First-principles data

crystal; case; functional; remark; result
amorphous 1:3:2 indium-gallium-zinc oxide; "Zn atom (bonded to 4 O; 3.69 Å from the defect) at an O vacancy (charge 0; the missing O was bonded to 1 Ga and 3 Zn; nearest metals Zn at 1.4 Å, Ga at 1.6 Å, Zn at 2.0 Å, Zn at 2.0 Å and Ga at 3.1 Å)"; DFT-r2SCAN; "not checked against measurements; a learned potential made the glass; with the core hole its sign may differ"; "initial-state ΔBE(Zn 1s) vs. the Zn mean in the defect-free film 0.52 eV; initial-state Zn 1s core-level binding energy shift relative to the same atom in the defect-free structure -0.03 eV"
V_As near the interface of Al2O3 with cation-terminated In0.5Ga0.5As(001); in the In0.5Ga0.5As slab, 1.9 Å away from its lower cation-terminated (001) boundary with Al2O3 (interface no. 2), bonded neighbours 2 Ga and 2 In; TASK; "one site in one model; one charge is only metastable; the defect moves or rebonds away from this site; includes a wider rearrangement of the stack; the same calculation in HSE06 missed its lab check"; (-1/-3) charge transition level above the VBM of In0.5Ga0.5As 1.17 eV
gas-phase dissociative ionization e⁻ + Te(SMe)2 → Te(SMe) + SMe⁺ + 2 e⁻; -; r2SCAN-D4//ωB97X-D3(BJ); not checked against measurements; thermochemical threshold at 0 K 11.11 eV
gaseous (CH3)3CNCH; -; ωB97M-V//ωB97X-D3(BJ); not checked against measurements; adiabatic ionization energy 5.88 eV